Calculated properties

According to DFT (r2SCAN), Al4GeS7 (Pmn21) has a second-order elastic constant C44 of 9.6 GPa, a second-order elastic constant C55 of 7.4 GPa and a second-order elastic constant C66 of 16.8 GPa.
According to DFT (r2SCAN), Ba2LaInO5 (Cmc21) has a second-order elastic constant C11 of 169 GPa, a second-order elastic constant C12 of 77.3 GPa, a second-order elastic constant C13 of 44.8 GPa, a second-order elastic constant C22 of 163 GPa, a second-order elastic constant C23 of 76.2 GPa and a second-order elastic constant C33 of 85.0 GPa.
According to r2SCAN+rVV10, silver aluminum selenide (AgAlSe2) (P-4m2) has a second-order elastic constant C11 of 99.0 GPa, a second-order elastic constant C12 of 31.7 GPa, a second-order elastic constant C13 of 53.7 GPa, a second-order elastic constant C33 of 88.6 GPa, a second-order elastic constant C44 of 17.3 GPa and a second-order elastic constant C66 of 8.1 GPa.
At the r2SCAN+U level, AgFeSi2O6 (C2/c) shows a second-order elastic constant C46 of -1.4 GPa.
According to DFT (r2SCAN), Ba7Ta3O15 (P1) has a second-order elastic constant C45 of 0.6 GPa, a second-order elastic constant C46 of 0.9 GPa and a second-order elastic constant C56 of -0.5 GPa.
At the DFT (r2SCAN) level, chromium nitride (CrN) (Pmmn) shows a second-order elastic constant C44 of 53.8 GPa, a second-order elastic constant C55 of 63.9 GPa and a second-order elastic constant C66 of 66.9 GPa.
According to DFT (r2SCAN), KMo2SbO8 (P-1) has a second-order elastic constant C44 of 16.3 GPa, a second-order elastic constant C55 of 34.4 GPa, a second-order elastic constant C66 of 18.8 GPa, a second-order elastic constant C14 of -0.4 GPa, a second-order elastic constant C15 of -1.6 GPa and a second-order elastic constant C16 of 0.7 GPa.
At the DFT (r2SCAN) level, Sc2IrAg (Fm-3m) shows a second-order elastic constant C11 of 170 GPa, a second-order elastic constant C12 of 113 GPa and a second-order elastic constant C44 of 50.8 GPa.
At the DFT (r2SCAN) level, Zr3SnO (Cmcm) shows a second-order elastic constant C44 of 54.6 GPa, a second-order elastic constant C55 of 70.4 GPa and a second-order elastic constant C66 of 97.7 GPa.
At the DFT (r2SCAN) level, KPbO2 (P-1) shows a second-order elastic constant C44 of 21.7 GPa, a second-order elastic constant C55 of 22.0 GPa, a second-order elastic constant C66 of 23.6 GPa, a second-order elastic constant C14 of 0.0 GPa, a second-order elastic constant C15 of -3.2 GPa and a second-order elastic constant C16 of -12.7 GPa.
According to r2SCAN+rVV10, Ba3TaAs3O (Pnma) has a second-order elastic constant C11 of 89.7 GPa, a second-order elastic constant C12 of 23.1 GPa, a second-order elastic constant C13 of 15.8 GPa, a second-order elastic constant C22 of 91.0 GPa, a second-order elastic constant C23 of 29.7 GPa and a second-order elastic constant C33 of 67.2 GPa.
According to DFT (r2SCAN), Ho2Ni2In (Cmmm) has a second-order elastic constant C11 of 119 GPa, a second-order elastic constant C12 of 72.9 GPa, a second-order elastic constant C13 of 76.6 GPa, a second-order elastic constant C22 of 143 GPa, a second-order elastic constant C23 of 54.3 GPa and a second-order elastic constant C33 of 118 GPa.